| crystal | method | remark | energy at the lower step edge relative to the terrace [eV] |
|---|---|---|---|
| isolated Ir adatom at the B-type step (triangular microfacet) on Rh(111) | r²SCAN+rVV10 | the adatom is metastable, as it's lower once it enters or rearranges the surface; the slab's magnetism may be an artefact | -1.181 |
| a single Ti adatom at a close-packed step of Cu(100) | r²SCAN+rVV10 | - | -0.663 |
| single Ir adatom at a B-type step on Ir(111) with Sn in every other edge site | DFT-PBEsol | the adatom is metastable, as it's lower once it enters or rearranges the surface; the added element's arrangement is assumed | -1.170 |